DFT results

formula & space group & functional & bulk modulus [GPa] \\
\hline
ScCr2Si6 & C222 & r²SCAN & 132 \\